First-principles data

Calculations on the Zn₂BeO₃(101) surface [Cc, No. 9] with r²SCAN+rVV10 yield a surface energy of 1.42 J/m2.

With r2SCAN, we obtain for the NiCu₈(011̄1) surface [P3̄m1, No. 164] a surface energy of 1.81 J/m2.

Calculations on the NaPt₂Ga₄(201) surface [Pnma, No. 62] with r2SCAN yield a surface energy of 0.76 J/m2.

With r2SCAN, we obtain for the NbMoN₂(001) surface [Pmmn, No. 59] a surface energy of 1.84 J/m2.

With r²SCAN+rVV10, we obtain for the BaCuAs₂(111) surface [Cmcm, No. 63] a surface energy of 0.72 J/m2.

Calculations on the (10-11) surface of CaSnTeO6 [P312] with r²SCAN+rVV10 (remark: may be polar) yield a surface energy of 1.33 J/m2.

With r2SCAN, we obtain for the In₁₈Mo₂ReO₃₆(0001) surface [P3̄, No. 147] a surface energy of 0.71 J/m2.

With r²SCAN+rVV10, we obtain for the C14 Laves phase YRe₂(0001) surface a surface energy of 2.51 J/m2.

With r2SCAN, we obtain for the (11-26) surface of GaAlSb2 [R3m] a surface energy of 0.69 J/m2.

Calculations on the chalcopyrite cadmium tin arsenide(102) surface with r2SCAN yield a surface energy of 0.59 J/m2.

Calculations on the YIrCu(210) surface [Pnma, No. 62] with r²SCAN+rVV10 yield a surface energy of 1.63 J/m2.

With r2SCAN, we obtain for the OsZn₁₅Sn₁₆As₂₄N₈(010) surface [P1, No. 1] a surface energy of 0.69 J/m2.

With r²SCAN+rVV10, we obtain for the La₄Zn₂O(210) surface [Fd3̄m, No. 227] a surface energy of 1.11 J/m2.

Calculations on the (0001) surface of YB [R-3m] with r2SCAN yield a surface energy of 0.90 J/m2.

With r2SCAN, we obtain for the Ho₃TlN(211) surface [Pm3̄m, No. 221] a surface energy of 1.43 J/m2.

Calculations on the (102) surface of NbVO5 [P4/nmm] with r2SCAN yield a surface energy of 0.50 J/m2.

Calculations on the (10-12) surface of ThAu2 [P6/mmm] with r²SCAN+rVV10 yield a surface energy of 1.50 J/m2.

With LDA, we obtain for the (010) surface of Hf3SnN [Cmcm] a surface energy of 1.84 J/m2.

With r2SCAN, we obtain for the (20-1) surface of Zr2Fe3Ni4 [C2/m] a surface energy of 2.16 J/m2.

Calculations on the Ta₅Ni(201) surface [C2/m, No. 12] (no spin) with r2SCAN yield a surface energy of 2.58 J/m2.

Calculations on the ReP₃(011) surface [Pnma, No. 62] with r2SCAN yield a surface energy of 1.26 J/m2.

With r²SCAN+rVV10, we obtain for the Cd₅OS₄(132) surface [I4̄, No. 82] a surface energy of 0.64 J/m2.

With r²SCAN+rVV10, we obtain for the fluoranil(110) surface [P2₁/c, No. 14] a surface energy of 0.19 J/m2.

With r2SCAN, we obtain for the Mg₂CdWO₆(101̄4) surface [R3, No. 146] a surface energy of 1.00 J/m2.

Calculations on the Sc₂Te(301) surface [Pnma, No. 62] with r2SCAN yield a surface energy of 0.93 J/m2.

Calculations on the Sc₂RuRh(111) surface [Fm3̄m, No. 225] with r²SCAN+rVV10 yield a surface energy of 2.40 J/m2.

With r2SCAN, we obtain for the NaInSi₂O₆(111̄) surface [C2/c, No. 15] a surface energy of 0.94 J/m2.

With r²SCAN+rVV10, we obtain for the HfSnS₃(102) surface [Pnma, No. 62] a surface energy of 0.31 J/m2.

Calculations on the oxyapatite Sr₁₀O(PO₄)₆(101̄2) surface with r2SCAN (remark: may be polar) yield a surface energy of 0.84 J/m2.

With r2SCAN, we obtain for the manganese gallium nitride(310) surface [Pm3̄m, No. 221] a surface energy of 1.34 J/m2.

Calculations on the D022 WNi₃(112) surface (no spin) with r2SCAN yield a surface energy of 2.60 J/m2.

With LDA, we obtain for the ordered Hf₀.₅Zr₀.₅(101̄3) surface [P6̄m2, No. 187] a surface energy of 2.06 J/m2.